| compound | space group | system | method | remark | common logarithm of the vacancy content per matrix atom that puts half of the C in C–vacancy complexes at 100 °C | common logarithm of the vacancy content per matrix atom that puts half of the C in C–vacancy complexes at 400 °C | common logarithm of the vacancy content per matrix atom that puts half of the C in C–vacancy complexes at 800 °C |
|---|---|---|---|---|---|---|---|
| NiSi2 (nickel disilicide) | Fm-3m | bound C–vacancy pair, with the vacancy on the Ni site, | r²SCAN+rVV10 on rescaled r²SCAN geometries | not checked against measurements | -21.7 | -12.0 | -7.6 |